compound  space group  functional  density of states at the Fermi level [per eV per atom]
TiNbVZn  P4mm  r2SCAN meta-GGA  1.02